DFT results

transition-state theory on rev-vdW-DF2//r2SCAN+rVV10 run on amorphous SiO2 surface bearing 4.1 OH groups per nm², bis(diethylamino)silane adsorbed on a full inhibitor layer of (dimethylamino)trimethylsilane (bound by SiMe3(NMe2) + H* → SiC3H9* + C2H7N; 2.8 per nm²), less one molecule per cell,, 1.45 nm² cell, gas at 10 Pa (remark: not checked against measurements; one patch of a glass that a learned potential made; the slab has a lower form; with estimated vibrations) finished: log10 of the equilibrium fractional coverage by the intact molecule, ignoring reactions (250 °C) = -9.6
rev-vdW-DF2 on r2SCAN+rVV10 geometries run on non-crystalline Al2SiO5, reaction Si-O + HF → Si-F + H-O of one molecule with one Si-O bond, mean over 3 typical bonds (remark: the same calculation in r2SCAN+rVV10 missed its lab check on reaction energies; a learned potential made the glass; the search is unsure in glasses with a metal; at some sites it includes a lasting rearrangement of the glass) finished: reaction energy (from the free gas and the empty glass, negative if favourable) = 0.13 eV
r2SCAN-D4//ωB97X-D3(BJ) run on gas-phase dissociative ionization e⁻ + Ru(CO)3(tBu-dad) → Ru(CO)3 + tBu-dad⁺ + 2 e⁻, tBu-dad: 1,4-di-tert-butyl-1,4-diazabutadiene (remark: not checked against measurements) finished: thermochemical threshold energy at 0 K = 10.97 eV
RPBE//r2SCAN+rVV10 run on Cu(100) with 1.0×10¹⁴ cm⁻² Br adsorbed on the terrace, etch step *CuBr + *Br → CuBr2(g) (the Cu is an adatom, and takes Br from the terrace), 1.01 nm² cell (remark: not checked against measurements; the open-shell product is less sure) finished: reaction energy (to the separated products) = 2.13 eV, desorption energy of the gaseous product = 2.03 eV
r2SCAN+rVV10 run on one Pt atom on unsupported monolayer h-BN with a four-atom pore (one N and its three neighbours missing), where it lands (remark: this method missed its lab check) finished: distance from the sheet's mid-plane = 0.00 Å
harmonic transition-state theory on r2SCAN+rVV10//rev-vdW-DF2 run on dissociation of adsorbed CH2C into adsorbed CHC and an adsorbed H atom on Ni-terminated δ-Ni2Si(100) (axes b < a < c) (remark: the same calculation in rev-vdW-DF2 missed its lab check on barriers) finished: log10 of the forward rate constant in s⁻¹ (200 °C) = 2.5, log10 of the forward rate constant in s⁻¹ (300 °C) = 4.5, log10 of the forward rate constant in s⁻¹ (400 °C) = 5.9, log10 of the backward rate constant in s⁻¹ (300 °C, per site at unit coverages) = 8.3
DLPNO-CCSD(T)/CBS//B3LYP-D4 plus ωB97M-V/SMD solvation with no outer waters run on Cl⁻ coordination to aqueous [PdCl3(H2O)]⁻ that releases H2O and forms [PdCl4]²⁻ (remark: the same calculation in ωB97M-V/SMD missed its lab check; the method's mean absolute error on like measurements is 9.5 log units) finished: log10 of the binding constant at 25 °C = 5.4
ωB97M-V//ωB97X-D3(BJ) run on gas-phase reaction HfCp2Cl2 + SiH(OSiH3)3 → HfHCp2Cl + SiCl(OSiH3)3, second reactant: a molecular model of a hydride; surface modeled: silica (remark: not checked against measurements; part of the path wasn't followed, so the barrier may be higher) finished: transition-state enthalpy at 298 K (relative to the separated reactants, singlet path) = 80.1 kJ/mol
r2SCAN molecular dynamics run on alumina, O PKA, corundum structure, bonded to 4 Al, 190-atom cell at 0 K (remark: this method missed its lab check in oxides) finished: mean threshold displacement energy (for any lasting damage, over 6 random directions) = 32.0 eV, mean threshold displacement energy (for a Frenkel pair, not necessarily of the struck atom, over 6 random directions) = 32.0 eV
B2GP-PLYP-D3(BJ)//ωB97X-D3(BJ) run on the gas-phase dissociative electron attachment e⁻ + nBuNH2 → CH3CH2CH2CHNH2⁻ + H, parent molecule: butylamine (remark: not checked against measurements) finished: thermochemical threshold energy at 0 K = 4.18 eV
transition-state theory on PBEsol run on a single Mo adatom at a B step (with a triangular microfacet) of Ru(0001) (remark: the same calculation in r2SCAN+rVV10 missed its lab check on barriers) finished: rate per path of hopping along the step's foot (25 °C) = 0.59 s⁻¹, rate per path of hopping along the step's foot (100 °C) = 200 s⁻¹, rate per path of hopping along the step's foot (250 °C) = 150000 s⁻¹, rate per path of hopping along the step's foot (400 °C) = 6e+06 s⁻¹
B2GP-PLYP-D3(BJ)//ωB97X-D3(BJ) run on the gas-phase dissociative ionization e⁻ + CHF2CHF → CHF2CF + H⁺ + 2 e⁻, parent molecule: 1,2,2-trifluoroethyl radical (remark: not checked against measurements) finished: thermochemical threshold energy at 0 K = 17.72 eV
CCSD(T)//ωB97X-D3(BJ) run on gaseous MoH, name: molybdenum monohydride (remark: not checked against measurements; a ground state's spin is unsure; spin-contaminated) finished: adiabatic electron affinity = 0.57 eV, anion vertical detachment energy = 0.57 eV
TASK on r2SCAN geometries run on F-43m GaAs host with silicon incorporated at 3.12% of the gallium lattice positions (6.9×10²⁰ cm⁻³), periodic array of neutral dopants, at the undoped r2SCAN lattice, no spin-orbit coupling (remark: not checked against measurements) finished: Fermi level above the conduction band edge (undoped host with as many electrons in rigid bands) = 0.656 eV, density of states at the Fermi level (undoped host with as many electrons in rigid bands) = 3.4e+21 per eV per cm³
RPBE//rev-vdW-DF2 run on the reaction NH2N* → NHN* + H* on Ir(211) finished: activation barrier from the adsorbed reactant = 0.95 eV
r2SCAN run on F on O's site in amorphous InGaZnO4 of low density (4.75 g/cm³), at an O site originally bonded to In at 2.11 Å, In at 2.14 Å, In at 2.26 Å (remark: a learned potential made the glass; not checked against measurements; one site in one model) finished: reaction energy of filling the O vacancy (negative if favourable) (from ½F2, charge 0 when empty and +1 when filled, Fermi level at the conduction band minimum) = -4.48 eV, reaction energy of filling the O vacancy (negative if favourable) (from ½F2, charge +2 when empty and +1 when filled, Fermi level at the conduction band minimum) = -5.08 eV